DFT results

SiH2Cl2* dissociation into SiH2Cl* and Cl* on the Si-terminated (112) surface of tetragonal WSi2 with 12.9 preadsorbed O atoms per nm² (1.24 nm² surface supercell) was studied in harmonic transition-state theory on rev-vdW-DF2 (remark: this method missed its lab check on clean surfaces' barriers; the surface itself rearranges; the barrier may be too high, as the path starts above the reactants' lowest state; the layer rearranges into a higher form than its reference, and a lower one may exist; may include a further rebuilding of the surface), where its log10 k_fwd (s⁻¹) at 200 °C equals -15.6, its log10 k_fwd (s⁻¹) at 300 °C equals -10.8, its log10 k_fwd (s⁻¹) at 400 °C equals -7.4 and its log10 of the site-normalized backward rate constant in s⁻¹ at unit coverages, 300 °C equals -12.6. The etch step *GaCl2 + HCl(g) → *GaCl2-Cl + H (on 1 N), where Cl is shared with Ga and Ga (HCl splitting its H-Cl bond) on Cl-covered GaN(0001) having three Cl atoms for each four uppermost Ga (surface unit cell of 1.05 nm²) was studied in HSE06-D3(BJ)//r2SCAN+rVV10 (remark: not checked against measurements; a higher saddle may lie on the way; a lower path may exist; the polar slab has an unscreened field; the saddle covers only a later part of the step), where its activation energy E_a, referenced to the adsorbed state equals 2.05 eV, its energy of the transition state relative to the isolated reactants equals 1.84 eV and its overall activation energy, taken as the largest climb from any state to a later one equals 2.05 eV.